Sr (Fm-3m), (110) surface by r2SCAN → workfunction 2.59 eV [measured: Sr (fcc, Fm-3m): work function 2.6 eV]
Hf$_3$Os (Pm$\bar{3}$m, no. 221), (110) face by PBE → workfunction 2.99 eV
δ-AuSn (P63/mmc), (10-12) surface by PBE → workfunction 4.52 eV
B$_6$Hf$_3$Nb$_2$ (Cmmm, no. 65), (131) face by r2SCAN → workfunction 4.02 eV
Er$_2$Pt (Fm$\bar{3}$m, no. 225), (111) face by r2SCAN → workfunction 2.67 eV
LaLuAg2 (Fm-3m), (110) surface by r2SCAN → workfunction 3.06 eV
Rh$_2$Si$_2$Th (I4/mmm, no. 139), (103) face by r2SCAN → workfunction 3.94 eV
SnSr (Cmcm, no. 63), (010) face by r2SCAN → workfunction 2.01 eV
TbNi2Si2 (I4/mmm), (112) surface, no spin by r2SCAN → workfunction 4.30 eV
Sr2Pd2Al (Immm), (011) surface by PBE → workfunction 2.65 eV
AuCa (Pnma, no. 62), (100) face by PBE → workfunction 2.48 eV
AgAlBa$_2$Si$_2$ (P$\bar{4}$m2, no. 115), (001) face by r²SCAN+rVV10 → workfunction 2.00 eV
cubic Laves phase Ir$_2$Th, (100) face by r2SCAN → workfunction 3.34 eV
CuLa$_2$Ni (Fm$\bar{3}$m, no. 225), (110) face, nonmagnetic calculation by r2SCAN → workfunction 2.62 eV
Ba$_2$C$_6$Th (P2$_1$/c, no. 14), (100) face by r²SCAN+rVV10 → workfunction 3.59 eV
As$_2$BaPt$_2$ (P4/mmm, no. 123), (111) face by r2SCAN → workfunction 3.74 eV